[HSE06 with spin–orbit coupling] InP/InGaAs (62.5% In) heterostructure, coherently strained to (001)-oriented InP: barrier height for electrons going from InP to In0.625Ga0.375As = -0.377 eV, barrier height for holes going from InP to In0.625Ga0.375As = -0.472 eV, calculated bandgap of InP = 1.38 eV, calculated bandgap of In0.625Ga0.375As = 0.536 eV
[HSE06 with spin–orbit coupling] Al0.125Ga0.875As/In0.125Al0.3125Ga0.5625As0.8125P0.1875 on GaAs(001): barrier height for electrons going from Al0.125Ga0.875As to In0.125Al0.3125Ga0.5625As0.8125P0.1875 = 0.177 eV, barrier height for holes going from Al0.125Ga0.875As to In0.125Al0.3125Ga0.5625As0.8125P0.1875 = 0.150 eV, calculated bandgap of Al0.125Ga0.875As = 1.44 eV, calculated bandgap of In0.125Al0.3125Ga0.5625As0.8125P0.1875 = 1.77 eV
[HSE06 with spin–orbit coupling] In0.125Ga0.875As/In0.25Al0.75As0.75P0.25 on GaAs(001): barrier height for electrons going from In0.125Ga0.875As to In0.25Al0.75As0.75P0.25 = 0.302 eV, barrier height for holes going from In0.125Ga0.875As to In0.25Al0.75As0.75P0.25 = 0.517 eV, calculated bandgap of In0.125Ga0.875As = 1.09 eV, calculated bandgap of In0.25Al0.75As0.75P0.25 = 1.91 eV
[a dielectric-dependent hybrid with spin–orbit coupling] KNbO3/LaScO3 heterostructure, coherently strained to (001)-oriented KNbO3 (remark: this method failed a lab check: barrier for electrons): barrier height for electrons going from KNbO3 to LaScO3 = 3.20 eV
[a dielectric-dependent hybrid with spin–orbit coupling] β-Ga2O3/β-(Al0.625Ga0.375)2O3 heterostructure, coherently strained to (001)-oriented β-AlIn0.25Ga0.75O3: barrier height for electrons going from β-Ga2O3 to β-(Al0.625Ga0.375)2O3 = 1.11 eV, calculated bandgap of β-Ga2O3 = 5.10 eV, calculated bandgap of β-(Al0.625Ga0.375)2O3 = 6.40 eV
[HSE06 with spin–orbit coupling] Ge/GeSn (6.25% Sn) heterostructure, coherently strained to (110)-oriented Ge: barrier height for electrons going from Ge to Ge0.9375Sn0.0625 = -0.0979 eV, barrier height for holes going from Ge to Ge0.9375Sn0.0625 = -0.136 eV, calculated bandgap of Ge = 0.716 eV, calculated bandgap of Ge0.9375Sn0.0625 = 0.482 eV
[a dielectric-dependent hybrid with spin–orbit coupling] Ba0.5Pb0.5HfO3/PbSnO3 on Ba0.5Pb0.5HfO3(001) (remark: this method failed a lab check: barrier for electrons): barrier height for electrons going from Ba0.5Pb0.5HfO3 to PbSnO3 = -1.51 eV
[HSE06 with spin–orbit coupling] AlAsSb (75% Sb)/GaAsSb (93.75% Sb) heterostructure, coherently strained to (110)-oriented InAs: barrier height for electrons going from AlAs0.25Sb0.75 to GaAs0.0625Sb0.9375 = -0.390 eV, barrier height for holes going from AlAs0.25Sb0.75 to GaAs0.0625Sb0.9375 = -0.540 eV, calculated bandgap of AlAs0.25Sb0.75 = 1.47 eV, calculated bandgap of GaAs0.0625Sb0.9375 = 0.544 eV
[HSE06 with spin–orbit coupling] GaAsSb (12.5% Sb)/InGaAs (25% In) heterostructure, coherently strained to (001)-oriented GaAs: barrier height for electrons going from GaAs0.875Sb0.125 to In0.25Ga0.75As = -0.209 eV, barrier height for holes going from GaAs0.875Sb0.125 to In0.25Ga0.75As = 0.102 eV, calculated bandgap of GaAs0.875Sb0.125 = 1.06 eV, calculated bandgap of In0.25Ga0.75As = 0.950 eV
[HSE06 with spin–orbit coupling] In0.25Ga0.75As/In0.125Ga0.875As0.75Sb0.25 on GaAs(001): barrier height for electrons going from In0.25Ga0.75As to In0.125Ga0.875As0.75Sb0.25 = 0.163 eV, barrier height for holes going from In0.25Ga0.75As to In0.125Ga0.875As0.75Sb0.25 = -0.359 eV, calculated bandgap of In0.25Ga0.75As = 0.950 eV, calculated bandgap of In0.125Ga0.875As0.75Sb0.25 = 0.754 eV
[HSE06 with spin–orbit coupling] Ge/Si0.96875Ge0.03125 on Si0.75Ge0.25(001): barrier height for electrons going from Ge to Si0.96875Ge0.03125 = -0.527 eV, barrier height for holes going from Ge to Si0.96875Ge0.03125 = 0.914 eV, calculated bandgap of Ge = 0.583 eV, calculated bandgap of Si0.96875Ge0.03125 = 0.970 eV
[HSE06 with spin–orbit coupling] Al0.3125Ga0.6875As0.8125P0.1875/AlAs on GaAs(110): barrier height for electrons going from Al0.3125Ga0.6875As0.8125P0.1875 to AlAs = -0.199 eV, barrier height for holes going from Al0.3125Ga0.6875As0.8125P0.1875 to AlAs = 0.331 eV, calculated bandgap of Al0.3125Ga0.6875As0.8125P0.1875 = 1.84 eV, calculated bandgap of AlAs = 1.97 eV
[HSE06 with spin–orbit coupling] In0.6875Al0.3125As0.8125P0.1875/InGaAs (68.75% In) heterostructure, coherently strained to (001)-oriented InP: barrier height for electrons going from In0.6875Al0.3125As0.8125P0.1875 to In0.6875Ga0.3125As = -0.456 eV, barrier height for holes going from In0.6875Al0.3125As0.8125P0.1875 to In0.6875Ga0.3125As = -0.239 eV, calculated bandgap of In0.6875Al0.3125As0.8125P0.1875 = 1.17 eV, calculated bandgap of In0.6875Ga0.3125As = 0.477 eV
[HSE06 with spin–orbit coupling] ZnCdSe (6.25% Zn)/CdMgSe (56.25% Cd) heterostructure, coherently strained to (001)-oriented Zn0.125Cd0.875Se: barrier height for electrons going from Zn0.0625Cd0.9375Se to Cd0.5625Mg0.4375Se = 0.466 eV, barrier height for holes going from Zn0.0625Cd0.9375Se to Cd0.5625Mg0.4375Se = 0.332 eV, calculated bandgap of Zn0.0625Cd0.9375Se = 1.41 eV, calculated bandgap of Cd0.5625Mg0.4375Se = 2.21 eV
[HSE06 with spin–orbit coupling] InAs/In0.5625Al0.4375As0.375Sb0.625 heterostructure, coherently strained to (001)-oriented GaSb: barrier height for electrons going from InAs to In0.5625Al0.4375As0.375Sb0.625 = 0.907 eV, barrier height for holes going from InAs to In0.5625Al0.4375As0.375Sb0.625 = -0.305 eV, calculated bandgap of InAs = 0.263 eV, calculated bandgap of In0.5625Al0.4375As0.375Sb0.625 = 0.865 eV
[HSE06 with spin–orbit coupling] InGaAs (43.75% In)/In0.4375Al0.5625As0.875Sb0.125 heterostructure, coherently strained to (001)-oriented In0.375Al0.625As: barrier height for electrons going from In0.4375Ga0.5625As to In0.4375Al0.5625As0.875Sb0.125 = 0.573 eV, barrier height for holes going from In0.4375Ga0.5625As to In0.4375Al0.5625As0.875Sb0.125 = 0.0563 eV, calculated bandgap of In0.4375Ga0.5625As = 0.719 eV, calculated bandgap of In0.4375Al0.5625As0.875Sb0.125 = 1.35 eV